First-principles data

DFT-r2SCAN run on ZnH₂C₄O₄ in No. 15 finished: magnetic moment per atom = 0.00 μ_B/atom
r2SCAN+rVV10 run on Ce₃GeTe₂ in No. 12 (remark: the magnetic order is undecided) finished: magnetic moment per atom = 0.00 μ_B/atom
DFT-PBEsol run on Sn₃GaCa₄ in No. 25 finished: magnetic moment per atom = 0.00 μ_B/atom
DFT-r2SCAN run on Sn₁₆PoS₃₁ in No. 160 finished: magnetic moment per atom = 0.00 μ_B/atom
r2SCAN+rVV10 run on Pt₃Sb₄Te₂ in No. 157 finished: magnetic moment per atom = 0.00 μ_B/atom
r2SCANh run on SnAl₃₂Ge₁₅S₁₆ in No. 81 finished: magnetic moment per atom = 0.00 μ_B/atom
DFT-r2SCAN run on ScTi2N2 in Immm finished: magnetic moment per atom = 0.00 μ_B/atom
r2SCAN+rVV10 run on zinc blende gallium arsenide in No. 216 finished: magnetic moment per atom = 0.00 μ_B/atom